Calculated properties

At the r2SCAN + Kubo-Greenwood on PBEsol geometries level, randomly distributed Al vacancies in CoAl (cobalt aluminide) (Pm-3m) (orientational average without atomic motion, starting from ferromagnetic order, defects on 24% of aluminum positions or 11.8 out of 100 sites in the crystal) (remark: some moments ended antiparallel, which may not be the lowest order; not fully relaxed; this functional tends to overestimate metals' moments) shows a residual electrical resistivity of the up-spin subband alone (initial moments taken as spin up) of 170 μΩ cm and a spin-down residual resistivity (spin antiparallel to the initial moments) of 290 μΩ cm.
According to r2SCAN + Kubo-Greenwood on PBEsol geometries, a random distribution of interstitial carbon in CoSi (cobalt monosilicide) (P213) (defect-to-lattice-site ratio 3.1:100, initial spin moments aligned parallel, no thermal displacements, directional average) (remark: not checked against measurements; unreliable and perhaps mostly an artifact, as the method gives even the perfect crystal a sizable resistivity; the host has few or slow carriers, so it may be off severalfold; the interstitials may not be on their most stable site; another site could change it twofold or more; this functional tends to overestimate metals' moments) has a residual electrical resistivity of the up-spin subband alone (initial moments taken as spin up) of 840 μΩ cm and a spin-down residual resistivity (spin antiparallel to the initial moments) of 870 μΩ cm.